* short-circuited RuO2(100)/Hf0.5Zr0.5O2(001)/RuO2(100) capacitor with a polar Pca2_1 film and O-terminated electrodes, 8 cation planes thick, ordered alloy, rutile RuO2 strained to fit the film, abrupt single-domain model, polarization counted from cubic fluorite, with 1/2 O removed and 1/2 F added for each outermost cation at its top interface, polarized toward the top interface, at the interface that the polarization points away from: r²SCAN+rVV10 (remark: not checked against measurements; an electrode reconstructed; the film reconstructed here) number of contacts per unit area between film Zr and electrode O atoms 5.0 per nm², min. contact length (film Zr to electrode O) 2.14 Å, ⟨d⟩ of Zr(film)–O(electrode) contacts 2.32 Å, number of contacts per unit area between film Zr and electrode Ru atoms 7.6 per nm², min. contact length (film Zr to electrode Ru) 2.93 Å, ⟨d⟩ of Zr(film)–Ru(electrode) contacts 3.36 Å